Crystal  System  Functional  Remark  Zero-point energy correction to the TS energy with respect to the isolated reactants [eV]
non-crystalline Si3N4 with surface concentrations [NH2] = 4.3 nm⁻² and [NH] = 4.3 nm⁻²  etch step (*N)2SiF2 + HF(g) → (*N)SiF3 + *NH (HF breaking the Si-N back bond, with a neighbouring group of the surface as the proton's relay; once the site has reacted with 1 HF), fourfold-coordinated Si, initially 1.59/1.61 Å from its F neighbors and 1.73/1.75 Å from its N neighbors, 1.73 Å bond dissociates, 1.16 nm² simulation cell  r2SCAN+rVV10  one patch of a glass that a learned potential made; one site of one small amorphous model; the surface is metastable, as it has a lower form  0.04